Calculated properties

At the one-shot HSE06 on r2SCAN+rVV10 orbitals and geometries level, a vacuum-separated Hf0.5Zr0.5O2 (001) slab containing 6 cation planes and constructed from the tetragonal structure (space group P42/nmc) (indices based on a 3.6 × 3.6 × 5.2 Å unit cell, layered Hf/Zr ordering, 1 adsorbed NH3 per face, 26 Å² surface cell) (remark: not checked against measurements; the film left that phase as it relaxed, and what it became depends on the search) shows a surface excess energy per unit area relative to the parent crystal and gaseous NH3 at 0 K, averaged over both sides of 0.400 J m⁻², an energy with respect to the bulk monoclinic (P21/c) phase and isolated NH3 at 0 K of 232.2 meV per cation and an adsorption energy per NH3 relative to the bare film (negative if favorable) of -1.436 eV.
According to r2SCAN+rVV10, a Pca2_1 HfO2 (111) slab in vacuum (5 cation layers) (polar axis along c, 1×2 cell, F⁻ adsorption on the positive face and F-for-O substitution on the negative face, 3 of each per 90 Å² cell) (remark: not checked against measurements; includes the effect of the field from its faces' net charge) has a slab excess energy over the bulk crystal and isolated HF and H2O at 0 K, divided by the combined area of both faces of 0.923 J m⁻², a relative energy (references: monoclinic P21/c bulk, free HF and free H2O, 0 K) of 303.6 meV per cation and an energy of reaction of HF with the clean slab to give surface charges and H2O, per charge pair (negative if downhill) of -3.140 eV.
At the one-shot HSE06 on r2SCAN+rVV10 orbitals and geometries level, a free-standing (112) film of 4 cation layers cut from tetragonal (P42/nmc) ZrO2 (indexed on a 3.6 × 3.6 × 5.2 Å cell, bare) (remark: not checked against measurements; the film left that phase as it relaxed, and what it became depends on the search) shows a surface excess energy per unit area relative to the parent crystal, averaged over both sides of 1.296 J m⁻² and a ΔE vs. bulk monoclinic (P21/c) of 844.5 meV per cation.